Computed values

## Mg4VN4 (P-43m), spins ferromagnetic
DFT-LDA results
net magnetization: 0.11 Bohr magnetons per atom

## Cr3SnP (P-421m), on the lattice of Cr3GeP
GGA-PBEsol results
net magnetization: 0.19 Bohr magnetons per atom

## ScBiTi2O6 (P4/mmm)
GGA-PBEsol results
net magnetization: 0.04 Bohr magnetons per atom

## Co3Ni2Cu3Al8 (Pmm2)
GGA-PBEsol results
net magnetization: 0.05 Bohr magnetons per atom

## CoNiAl2 (P4/mmm), [100], [001] shear strain component = +1.5%
PW91 results
net magnetization: 0.13 Bohr magnetons per atom

## MoMnNi2 (P4/mmm)
WC results
remark: not the ground state
net magnetization: 0.97 Bohr magnetons per atom

## Fe (I4/mmm)
RPBE results
net magnetization: 0.00 Bohr magnetons per atom
lab value: Fe (bct, I4/mmm): saturation moment per atom = 2.2 μB (40 K, 0.8 nm film on MgO(001), Au capped, polarised neutron reflection)

## Ti4CoNiCu2 (P4mm), (110) in-plane biaxial strain of +3.6%, no out-of-plane cell relaxation
GGA-PBE results
net magnetization: 0.15 Bohr magnetons per atom